Crystal, Symmetry, System, Functional, Remark, Result
InGaZnO4 in a low-density amorphous state at 5.53 g/cm³, -, "O atom (bonded to 1 In, 1 Ga and 1 Zn; 2.96 Å from the defect) at an O vacancy holding two H (charge 0; as two H on metals; the missing O was bonded to 2 In, 1 Ga and 1 Zn; nearest metals Ga at 1.7 Å, Zn at 2.1 Å, In at 2.5 Å, In at 2.8 Å and Ga at 2.9 Å)", HSE06 on r2SCAN geometries, such values missed their lab check; a learned potential made the glass, quadrupole coupling C_Q of ¹⁷O 5.95 MHz
the reaction CH2NH* → CH2* + NH* on Hf/N-terminated HfN(100), -, -, rev-vdW-DF2, the program warned about an electronic state, C-N distance in the transition state (breaking bond) 2.35 Å; magnitude of the transition state's imaginary frequency (rigid slab) 244 cm-1; net Bader charge on the adsorbate in the transition state -1.45 e; zero-point correction to the forward barrier -0.08 eV
amorphous oxide of In and Ga in the atomic ratio 3:1, -, "O atom (bonded to 2 In and 1 Ga at 1.84 to 2.20 Å), defect-free, melt-quenched sample 3", HSE06 on r2SCAN geometries, such values missed their lab check; a learned potential made the glass, quadrupole coupling C_Q of ¹⁷O 6.07 MHz
ceria (CeO2), Fm-3m, "Na on Ce's site, in the growth that favours it most, with chemical potentials relative to the elements of -1.89 eV for Na and -8.97 eV for Ce", r2SCAN with HSE06 band edges, not checked against measurements, formation energy with Fermi level at valence band top (charge +1) 3.30 eV; formation energy with Fermi level at valence band top (charge 0) 4.04 eV; formation energy with Fermi level at valence band top (charge -1) 5.48 eV; formation energy with Fermi level at valence band top (charge -2) 7.17 eV; formation energy with Fermi level at valence band top (charge -3) 8.12 eV; formation energy with Fermi level in mid gap 2.68 eV
gaseous (CF3CO)2O⁻, -, "doublet, anion of: trifluoroacetic anhydride", ωB97X-D3(BJ), -, shortest C-F bond length 1.349 Å; longest C-F bond length 1.373 Å; shortest C-C bond length 1.513 Å; longest C-C bond length 1.562 Å; shortest C-O bond length 1.207 Å; longest C-O bond length 1.564 Å
gas-phase PtCl2(CO)2···BH3 adduct formed prior to ligand exchange to PtHCl(CO)2 and BH2Cl, -, S = 0, r2SCAN-D4//ωB97X-D3(BJ), not checked against measurements, enthalpy at 298 K relative to the separated reactants -39.9 kJ/mol
adsorbate-free Cu(111), -, "N atom (in C6H15InN; bonded to 3 C, and to Cu of the surface) of reacted (3-dimethylaminopropyl)dimethylindium (split into C6H15InN (on Cu) and CH3 (on Cu)), coverage = 1.14/nm2", PBEsol ΔSCF on r2SCAN+rVV10 geometries, "its lab check passed, but had no case like this; other products may be lower", "core-level N 1s binding energy (from the Fermi level, calibrated to one measured line) 399.91 eV"
amorphous Ta2O5 with 4.7 OH per nm², -, "reaction O-H* + Hf(NMe2)4 → O-Hf(NMe2)3* + HNMe2 (Hf(NMe2)4 = tetrakis(dimethylamido)hafnium) at a full inhibitor layer of (dimethylamino)trimethylsilane (bound by SiMe3(NMe2) + H* → SiC3H9* + C2H7N; 3.9 per nm²), less one molecule per cell,, 1.27 nm² cell, gas at 10 Pa", transition-state theory on r2SCAN+rVV10, not checked against measurements; an unconfirmed saddle; one patch of a glass that a learned potential made; the slab has a lower form; with estimated vibrations, Arrhenius activation energy of the reaction from the adsorbed state (250 °C) 0.26 eV; log10 of the prefactor of the reaction from the adsorbed state in s⁻¹ (250 °C) 9.7; log10 of the rate constant of the reaction from the adsorbed state in s⁻¹ (250 °C) 7.2; log10 of the reverse rate constant in s⁻¹ (250 °C) 10.2; log10 of the reaction probability per collision (250 °C) -7.2
beta-Si3N4, P63/m, "B on Si's site next to Si on N's site, in its lowest form at each charge", DD-r2SCAN, the supercell may bias an open shell's anisotropy; not checked against measurements, "slope of the formation energy with tensile biaxial strain in the (001) plane (charge +1, Fermi level at the valence band top) -464 meV/%; slope of the formation energy with tensile strain under uniaxial stress along [100] (charge +1, Fermi level at the valence band top, minimum over orientations) -151 meV/%; slope of the formation energy with tensile strain under uniaxial stress along [100] (charge +1, Fermi level at the valence band top, maximum over orientations) -107 meV/%"
CsCl-type ruthenium aluminide, -, ruthenium monovacancy (VRu), DFT (PBEsol), not checked against measurements, change in formation energy at a hydrostatic volume change of -1.5% -45 meV; change in formation energy at a hydrostatic volume change of +1.5% 33 meV; change in formation energy at -2% biaxial strain in the (001) plane -96 meV; change in formation energy at +2% biaxial strain in the (001) plane 20 meV; change in formation energy at -1% strain under uniaxial stress along [100] -13 meV; change in formation energy at +1% strain under uniaxial stress along [100] 6 meV
hexagonal lanthanum oxide, -, "hydrogen–hydrogen defect pair (H_i–H_i), minimum-energy configuration at every charge state", HSE06 hybrid DFT, not checked against measurements, "relaxation volume (charge 0) 2.6 Å³; slope of the formation energy with tensile biaxial strain in the (001) plane (charge 0) -49 meV/%; slope of the formation energy with tensile strain under uniaxial stress along [100] (charge 0, minimum over orientations) -19 meV/%; slope of the formation energy with tensile strain under uniaxial stress along [100] (charge 0, maximum over orientations) -3 meV/%"
monoclinic HfO2(-111) after fluorination to a coverage of 18.3 F/nm², -, "one impact of a neutral 5 eV F atom, normally incident, aimed 1.14 Å from F at height 1.0 Å and 1.30 Å from Hf at depth 0.5 Å, substrate temperature 0 K, depths relative to the highest substrate atom, negative above it", r2SCAN molecular dynamics, "the total energy wasn't well conserved; one trajectory, not a mean", gain in potential energy (at 58.3 fs) 1.94 eV; gain in potential energy (at 100.3 fs) 2.66 eV; gain in potential energy (at 139.3 fs) 2.45 eV; gain in potential energy (at 169.3 fs) 1.81 eV; gain in potential energy (at 211.3 fs) 1.71 eV
gas-phase dissociation SnH3(SiMe3) → SnH2(SiMe3) + H, -, -, B2GP-PLYP-D3(BJ)//ωB97X-D3(BJ), not checked against measurements, bond dissociation energy at 0 K 3.03 eV
gas-phase dissociative ionization e⁻ + MoF5(NHMe) → MoF4(NHMe)⁺ + F + 2 e⁻, -, -, B2GP-PLYP-D3(BJ)//ωB97X-D3(BJ), not checked against measurements, thermochemical threshold energy at 0 K 12.36 eV
supported Au_3 cluster on bare TiN(100), -, before reaction with the surface, DFT (PBEsol), the same calculation in r2SCAN+rVV10 missed its lab check, energy of the heaped or upright form less the flat-lying form 0.48 eV
an isolated pair of neutral Li and Cd atoms, -, "lowest electronic state found, classical scattering by the repulsive part of the potential, by centre-of-mass energy", scalar-relativistic ωB97M-V, not checked against measurements, momentum-transfer cross section (at 100 eV) 2.12 Å²; momentum-transfer cross section (at 300 eV) 1.09 Å²; momentum-transfer cross section (at 1000 eV) 0.464 Å²; momentum-transfer cross section (at 3000 eV) 0.186 Å²
gaseous LaCl3(SMe2), -, name: trichloro(dimethyl sulfide)lanthanum, binary-encounter-Bethe (BEB) theory on Hartree-Fock orbitals with an ωB97M-V threshold, not checked against measurements; Hartree-Fock's electronic state may differ from DFT's, "electron-impact ionization rate coefficient (Maxwellian electrons, kT = 2 eV) 4.6e-16 m³/s; electron-impact ionization rate coefficient (Maxwellian electrons, kT = 3 eV) 4.3e-15 m³/s; electron-impact ionization rate coefficient (Maxwellian electrons, kT = 5 eV) 3e-14 m³/s; electron-impact ionization rate coefficient (Maxwellian electrons, kT = 10 eV) 1.6e-13 m³/s"
a-InGaZnO (In:Ga:Zn = 1:3:2), -, "36 Ga atoms, defect-free, melt-quenched sample 1", HSE06 on r2SCAN geometries, such values missed their lab check; a learned potential made the glass, mean size of the quadrupole coupling C_Q of ⁷¹Ga (over all) 17.4 MHz; mean size of the quadrupole coupling C_Q of ⁷¹Ga (over the 28 bonded to 4 O) 17.8 MHz; mean size of the quadrupole coupling C_Q of ⁷¹Ga (over the 7 bonded to 5 O) 15.4 MHz
*SiH3N(CH3)2 → *N(CH3)2 + *SiH3 on the Si-terminated (111) facet of CoSi2, -, -, RPBE//rev-vdW-DF2, "the surface itself rearranges; only an estimate, as no saddle converged", activation barrier from the adsorbed reactant 0.62 eV; energy of the transition state relative to the gas-phase reactant 0.69 eV
gas-phase dissociative ionization e⁻ + Al(OiPr) → Al + OiPr⁺ (rearranged) + 2 e⁻, -, -, PBE0-D3(BJ)//ωB97X-D3(BJ), not checked against measurements, thermochemical threshold energy at 0 K 10.52 eV
an isolated pair of neutral O atoms, -, "lowest electronic state found, relative to the separate atoms", scalar-relativistic Hartree-Fock, not checked against measurements, interaction energy (0.07 Å apart) 8414.3 eV; interaction energy (0.1 Å apart) 5025.3 eV; interaction energy (0.125 Å apart) 3526.7 eV; interaction energy (0.15 Å apart) 2584.2 eV; interaction energy (0.2 Å apart) 1526.1 eV; interaction energy (0.25 Å apart) 995.6 eV
ZrNi2Si2, I4/mmm, -, PBEsol + Boltzmann transport, the same calculation in r2SCAN missed its lab check, "electron mean free path at 295 K, as ρλ over the phonon-limited resistivity (along a) 7.48 nm; electron mean free path at 295 K, as ρλ over the phonon-limited resistivity (along c) 8.43 nm; current-weighted electron mean free path at 295 K (along a) 8.53 nm; current-weighted electron mean free path at 295 K (along c) 9.34 nm"
amorphous SiO2 (4.1 F nm⁻²), -, "ligand transfer F* + AlCl(CH3)2 → CH3* + AlFCl(CH3), which hands CH3 to a top Si atom (originally bonded to 3 O and 1 F), 1.45 nm² supercell", ωB97M-V//r2SCAN+rVV10 with a CCSD(T) cluster correction, r2SCAN+rVV10 missed its lab check on barriers; a higher saddle may lie on the way; one patch of a glass that a learned potential made, "activation barrier (from the adsorbed state) 1.39 eV; transition-state energy (relative to the separated reactants) 0.62 eV; reverse barrier (from the adsorbed products) 1.88 eV; overall barrier (largest rise from any state to a later one, desorption included) 1.39 eV"
gas-phase dissociative electron attachment e⁻ + SnMe3(dmae) → SnMe2(dmae)⁻ (rearranged) + CH3, -, dmae: 2-dimethylaminoethoxo, PBE0-D3(BJ)//ωB97X-D3(BJ), not checked against measurements, thermochemical threshold energy at 0 K 1.02 eV